Computed values

Compound; Space group; System; Theory; Remark; Result
HfTiO4; P-1; (010) surface, ending in O over O and Ti; DFT (r2SCAN); -; "energy of occupied surface states above the valence band maximum 0.38 eV; isotropic part of the surface stress tensor (positive for tension) 0.6 N/m"
titanium aluminum nitride Ti6Al2N; P-3m1; (0001) surface plane, terminated by Ti3Al over N; DFT (r2SCAN); -; isotropic part of the surface stress tensor (positive for tension) 1.4 N/m
ferroelectric orthorhombic HfO2; -; Pd on the Hf site; r²SCAN with HSE06 band edges; -; "unpaired electron number in the q = +2 state 0.00; unpaired electron number in the q = +1 state 1; unpaired electron number in the q = 0 state 0.00; unpaired electron number in the q = -1 state 1; unpaired electron number in the q = -2 state 0.00; unpaired electron number in the q = -3 state 1"
CaGeSiO5; C2/c; La on the Ca site; r²SCAN with HSE06 band edges; -; "unpaired electron number in the q = +1 state 0.00; unpaired electron number in the q = 0 state 1; unpaired electron number in the q = -1 state 0.00"
Bi2Po2Se; R-3m; -; hybrid DFT (HSE06); -; calculated monolayer bandgap E_g 1.00 eV
bismuth iron sulfide Bi4FeS7; C2/m; -; DFT (r2SCAN); -; formation energy -0.42 eV/atom
SrHfSi3O9; P-6c2; O vacancy defect, Wyckoff position 6k (0.42, 0.29, 0.25); r²SCAN with HSE06 band edges; further charges may be stable; emission bandwidth at 300 K for electron capture by a center of charge +2 0.89 eV
alpha-quartz SiO2; -; C on the Si site complexed with C on the Si site; DFT (r2SCAN); C_Si–C_Si(0) may not be converged; binding energy of the complex (energy cost of separating the pair) for (C_Si-C_Si) (q = 0) from C_Si (q = 0) + C_Si (q = 0) -0.53 eV
Sc2GeSiO7; C2/m; chemically disordered alloy; DFT (r2SCAN); -; atomic volume 12.0 A^3/atom
LaYZn2As2O2; P4mm; Mg on Y's site; hybrid DFT (HSE06); -; "transition level ε(-/0) measured from the VBM 0.01 eV; transition level ε(-/0) measured down from the CBM 1.56 eV"
lithium samarium antimonide Li3SmSb2; P-3m1; Sb vacancy defect, in the growth regime where the defect forms most readily; r²SCAN with HSE06 band edges; further charges may be stable; defect formation energy at mid-gap 0.68 eV
NiAs-type FeSb; P63/mmc; (10-10) surface plane, terminated by Sb over 2 Fe; DFT (r2SCAN); -; WF 4.73 eV
rhombohedral Fe2(SO4)3; -; (10-14) surface plane, terminated by O over Fe2O3, from the bulk band edges; r²SCAN+U; -; VBM depth below vacuum 8.16 eV
CePd2Si2; I4/mmm; dilute B solute on Si's site; DFT (r2SCAN); with a chemical potential of -1.08 eV for the replaced atom; solution energy referenced to the solute's elemental chemical potential 0.75 eV
Zn2GeSiN4; P21; Al on the Ge site, in equilibrium with the competing phases the host would decompose into; r²SCAN with HSE06 band edges; further charges may be stable; "charge-state 0 formation energy (E_F at the VB maximum) 2.20 eV; charge-state -1 formation energy (E_F at the VB maximum) 2.80 eV"
NaPrTe2; Fd-3m; V on Pr's site; hybrid DFT (HSE06); 4f levels left out; "transition level ε(-/0) measured from the VBM 0.67 eV; transition level ε(-/0) measured down from the CBM 0.96 eV"
EuCuOSe; P4/nmm; -; DFT (r2SCAN); -; "nearest-neighbour Eu–O distance 2.29 Å; nearest-neighbour Cu–Se distance 2.48 Å"
La2Fe2Si2C; C2/m; (100) surface plane, terminated by a half-occupied layer of C over La; DFT (r2SCAN); -; isotropic part of the surface stress tensor (positive for tension) 0.4 N/m
cubic Y2O3; Ia-3; Y vacancy defect complexed with Zr on the Y site; hybrid DFT (HSE06); "the host may rearrange around Zr_Y–v_Y(+2); the host may rearrange around v_Y(+1)"; binding energy of the complex (energy cost of separating the pair) for (Zr_Y-Vac_Y) (q = +2) from Zr_Y (q = +1) + Vac_Y (q = +1) 0.11 eV
hafnium sulfide HfS2; Fd-3m; (110) surface plane, terminated by a half-occupied layer of HfS2 over HfS2, from the bulk band edges; DFT (r2SCAN); -; conduction band minimum below the vacuum level 5.60 eV
barium iron nitride BaFeN2; Cmce; (130) surface plane, terminated by Ba over N, Fe, N and Ba; DFT (r2SCAN); The ionisation energy lies outside the usual range, so it may be wrong; out-of-plane displacement of outer barium atoms (positive away from the slab centre) -0.16 Å
Na2O2·8H2O; C2/c; (10-1) surface plane, terminated by 2 H over H; r²SCAN+rVV10; -; calculated forbidden gap width at the crystal surface 4.03 eV
CdGa4P4S; R3m; O on the P site, 3a position (0, 0, 0.05), optimal growth conditions for forming this defect; r²SCAN with HSE06 band edges; -; defect formation energy at mid-gap 2.14 eV
intermetallic MgAl2; I41/amd; (101) surface plane, terminated by Al over Al, Al and Mg; DFT (r2SCAN); -; surface energy 0.93 J/m2
zinc-blende SiGe; -; interstitial O complexed with a Si vacancy defect, atomically ordered alloy; hybrid DFT (HSE06); v_Si–O_i(-1) can rearrange into a lower defect; total spin moment for q = -1 1 Bohr magnetons
wurtzite MgSe; P63mc; Se vacancy defect; hybrid DFT (HSE06); -; "transition level ε(0/2+) measured from the VBM 2.09 eV; transition level ε(0/2+) measured down from the CBM 1.59 eV"
bismuth selenide Bi2Se3; C2/m; (001) surface plane, terminated by 2 Se over Bi; r²SCAN+rVV10; -; surface energy 0.15 J/m2
CaSe2O5; Pbca; small electron polaron; DFT (r2SCAN); -; "self-trapping energy 1.71 eV; level depth from the CBM (E_CBM − E) 3.54 eV; structural distortion energy ΔE_dist 1.83 eV; activation energy for hopping 0.89 eV"
strontium thorium bromide SrThBr6; Pmma; small electron polaron; r²SCAN+rVV10; -; "self-trapping energy 0.39 eV; level depth from the CBM (E_CBM − E) 0.89 eV; structural distortion energy ΔE_dist 0.50 eV"
pseudocubic Si3P4; P-43m; (100) surface plane, terminated by a half-occupied layer of Si over 2 P, from the bulk band edges; DFT (r2SCAN); -; conduction band minimum below the vacuum level 4.70 eV
calcium gallium germanide CaGaGe; P63/mmc; (0001) surface plane, terminated by Ca over Ga; DFT (r2SCAN); -; WF 2.83 eV
calcium bismuth scandium oxide Ca2BiScO6; P21/c; neutral Bi vacancy defect, Bi-rich regime; DFT (r2SCAN); -; "formation energy before relaxation 11.55 eV; net moment change 1 Bohr magnetons"